Calculated properties

With HSE, we obtain for substitutional Ga on the Mg site neighboring substitutional Ga on the Mg site in MgO (space group Fm-3m, cubic) (charge -1, spin 1/2, about C2h symmetry, nucleus: Mg with 6 O at 2.07 to 2.12 Å, 4.23 Å from the atom with the most spin, mean of 2 alike) (remark: this charge is never the stable one; the isotropic part lacks core polarization) a ²⁵Mg Fermi contact term a<sub>iso</sub> of -2.48 MHz and a ²⁵Mg axial hyperfine parameter b (A∥ = a + 2b) of -0.19 MHz. With binary-encounter-Bethe (BEB) theory on G0W0 levels//ωB97X-D3(BJ), we obtain for gaseous SiCl3(NHMe) (name: trichloro(methylamino)silane) (remark: this method missed its lab check) a total electron-impact ionization cross section at the peak of 18.1 Å². With r2SCAN+rVV10, we obtain for the reaction Cu* + TaCl5(g) → [1 Ta in Cu's place, with 4 Cl adsorbed]* + CuCl(g) at a top Cu atom (originally bonded to 1 O) on (111)-oriented Cu<sub>2</sub>O with a clean surface (1.24 nm² surface cell) (remark: not checked against measurements; a state may be metastable; another spin state is close in energy; its electronic state is in doubt; the new atom lies far from the old one's site) a ΔE of the conversion reaction of -1.41 eV. Calculations on gaseous CH2SH (name: sulfanylmethyl radical) with binary-encounter-Bethe (BEB) theory on G0W0 levels//ωB97X-D3(BJ) (remark: not checked against measurements) yield a total electron ionization cross section at 8 eV of 0.0344 Å², a total electron ionization cross section at 10 eV of 0.299 Å², a total electron ionization cross section at 12 eV of 0.633 Å², a total electron ionization cross section at 15 eV of 1.52 Å², a total electron ionization cross section at 20 eV of 3.16 Å² and a total electron ionization cross section at 30 eV of 5.42 Å². With TASK on r2SCAN+rVV10 geometries, we obtain for a shorted metal-ferroelectric-metal structure of Pca2_1 HfO<sub>2</sub>(001) with C-terminated TiC(111) as top and bottom electrodes (8 cation planes thick, rock-salt TiC strained to fit the film, single domain, polarization counted from cubic fluorite) (remark: the same calculation in HSE06 missed its lab check; an electrode reconstructed; an interface reacted) an electron barrier Φ<sub>e</sub> at the interface with negative bound polarization charge of 2.29 eV, an n-type Schottky barrier with polarisation pointing towards the interface of 3.57 eV, a Schottky barrier for holes Φ<sub>Bp</sub> (P away from the contact) of 3.66 eV and a hole barrier height for polarization directed toward the interface of 2.38 eV. Calculations on an N atom (bonded to 3 Si at 1.71 to 1.76 Å; 3.6 Å from the defect's centre; 5.3 Å into the amorphous Si3N4 from the interface at the N face (000-1) of GaN) at an N vacancy (charge -1; 3.7 Å into the amorphous Si3N4 from the interface at the Ga face (0001) of GaN) in a stack of Si<sub>3</sub>N<sub>4</sub>/GaN (polar faces) with HSE06 ΔSCF (remark: atoms' shifts narrowly missed their lab check; one small model of the interface; includes a wider rearrangement of the stack; atoms move off their sites; a lower structure may be missing; includes this model's interface dipole) yield a N 1s binding energy shift referenced to the average in the interior of defect-free GaN of -0.36 eV. Calculations on C on Si's site next to a vacancy of Si in 4H-SiC (space group P63mc) (on the hexagonal site of Si and the quasi-cubic site of Si, net spin 2 μB at charge 0 and 3 μB at charge -1, in a metastable form at charge 0) with DD-r2SCAN + one-dimensional multiphonon theory with HSE06 coupling (remark: may be a broken-symmetry spin state; the spin is unsure; other routes probably dominate; such values missed their lab check badly, and real capture can be far faster) yield a direct MPE hole capture cross section at room temperature (initial charge -1) of 4.6e-21 cm². Calculations on a Si dangling-bond site (backing atoms Si, Si, O) with incorporated chlorine in the vicinity of the interface of Al<sub>2</sub>O<sub>3</sub> with (001)-oriented Si (0.6 Å deep in Si, interface 1, top Al<sub>2</sub>O<sub>3</sub>/Si(001) interface) with HSE (remark: one site in one model; shallow levels aren't counted; a lower structure may be missing) yield a charge state of lowest formation energy over the whole Si band gap of 0.00 e. Calculations on the gas-phase ligand exchange WH2Cl4 + BH3 → WH3Cl3 + BH2Cl with r2SCAN-D4//ωB97X-D3(BJ) (remark: not checked against measurements) yield a ΔH<sub>rxn</sub> at 298 K of -49.0 kJ mol⁻¹. Calculations on a free-standing (001) film of 6 cation layers cut from tetragonal (P42/nmc) Hf0.5Zr0.5O2 (indexed on a 3.6 × 3.6 × 5.2 Å cell, Hf and Zr in alternate planes, with 1 HF taken up on each face per 26 Å² cell) with one-shot HSE06 on r2SCAN+rVV10 orbitals and geometries (remark: not checked against measurements; the film left that phase as it relaxed, and what it became depends on the search; sensitive to the arrangement of H; the k-mesh can miss a band edge) yield an ionisation energy I measured to the upper of the slab's two vacuum levels of 8.66 eV, an E<sub>vac</sub> − E<sub>VBM</sub> at the surface with the lower E<sub>vac</sub> of 8.52 eV, an EA (higher-vacuum-level surface) of 2.93 eV and an electron affinity (EA) on the lower-vacuum-level side of 2.79 eV. With transition-state theory with Eckart tunneling on r2SCAN-D4//ωB97X-D3(BJ), we obtain for the gas-phase protolysis WO(OH)2F2 + H2O → WO(OH)3F + HF (remark: the same calculation in ωB97M-V missed its lab check on rates) a log10 k at 100 °C (high-pressure limit, k in cm³ molecule⁻¹ s⁻¹) of -14.5, a log10 k at 200 °C (high-pressure limit, k in cm³ molecule⁻¹ s⁻¹) of -14.0, a log10 k at 300 °C (high-pressure limit, k in cm³ molecule⁻¹ s⁻¹) of -14.0 and a log10 k at 400 °C (high-pressure limit, k in cm³ molecule⁻¹ s⁻¹) of -13.9. With r2SCAN ΔSCF on r2SCAN+rVV10 geometries, we obtain for a C atom (in C2H3O2; bonded to 2 O and C) of reacted acetic acid (split into C2H3O2 (on Al) and H (on O)) on bare alpha-Al<sub>2</sub>O<sub>3</sub> (1-102) (at a coverage of 0.82/nm²) (remark: other products may be lower; less sure, as electrons probably drifted into a level that the hole pulls down) a binding energy E<sub>b</sub> of the carbon 1s level with respect to the vacuum level of the surface without adsorbates (calibrated to one measured line) of 294.56 eV. With r²SCAN, we obtain for substitutional Al on the Zn site neighboring substitutional Na on the Zn site in zinc-blende SZn (space group F-43m, cubic) (charge 0, Cs symmetry, local vibrational mode: the 3rd highest of 5 found about its light atoms) (remark: the defect has a further local mode, which wasn't calculated) a harmonic vibrational wavenumber of 422 cm-1 and a vibrational wavenumber in the harmonic approximation using a cell with 64 sites and a single k point of 422 cm-1. With PBEsol ΔSCF on r2SCAN+rVV10 geometries, we obtain for a Cl atom (in Cl3Si; bonded to Si; accepting 2 H bonds from N; one of 3 alike) of the adsorbed product of the step N-H* + SiCl4 → N-SiCl3* + HCl on TiN(111) with a complete NH monolayer at the would-be N positions (at a coverage of 1.08/nm²) (remark: not checked against measurements; an idealized termination; the product may have lower forms) a ΔBE(Cl 2p3/2) vs. Cl bonded to Si in SiCl<sub>4</sub>(g) (adsorbate-free surface work function Φ added) of -3.72 eV. With r2SCAN on r2SCAN+rVV10 geometries, we obtain for an O atom (in CrHO3; bonded to H and Cr; accepting an H bond from O, donating an H bond to O) of the adsorbed product of the step O-CrO2Cl* + H2O → O-CrO2(OH)* + HCl (earlier: CrO2Cl2 binds at O-H and loses Cl as HCl) on α-cristobalite SiO<sub>2</sub>(101) surface with 4.9 single silanol groups per nm² (at a coverage of 0.61/nm²) (remark: the product may have lower forms; less sure, as electrons probably drifted into a level that the hole pulls down) a Bader charge of O with the core hole (hole charge included) of -0.73 e and a Bader electrons gained by the adsorbate upon core-hole creation (overestimates the charge transfer) of 0.26. With r2SCAN with a full core hole, we obtain for an O atom (neighbours Zn at 1.94 Å (which has 4 O), In at 2.15 Å (6 O), In at 2.19 Å (6 O), In at 2.42 Å (6 O)) in a-InZnO (In:Zn = 2:1) (pristine, quenched model 1, 1 eV broadening, energies calibrated against the measured ZnO peak) (remark: not checked against measurements; a learned potential made the glass) an O K-edge absorption intensity at the top of peak 1 of 3 (as a cross section) of 1.14 Mb, an oxygen K-edge photoabsorption cross section at peak 2 of 3 of 0.88 Mb and an O K-edge XAS peak height (absolute cross section, 3rd of 3 peaks) of 0.35 Mb.